{"formula": "lithium arsenide", "sg": "P63/mmc", "case": "on the lattice of Li3Sb", "xc": "PBE", "bulk modulus [GPa]": 15}